Calculations on the metal atom (of those within 4 Å) whose 1s level changes most at interstitial H (charge +1) in amorphous InGaZnO4 of low density (5.53 g/cm³) with HSE06 on r²SCAN geometries (remark: such values missed their lab check; a learned potential made the glass; some sites include a lasting rearrangement of the glass) yield a size of the quadrupole coupling C_Q of ⁷¹Ga (mean over 10 sites where that is Ga) of 20.1 MHz, a size of the quadrupole coupling C_Q of ⁷¹Ga (lowest of 10 sites where that is Ga) of 9.2 MHz, a size of the quadrupole coupling C_Q of ⁷¹Ga (highest of 10 sites where that is Ga) of 30.0 MHz and a scatter (1σ) of the size of the quadrupole coupling C_Q of ⁷¹Ga (over 10 sites where that is Ga) of 5.3 MHz.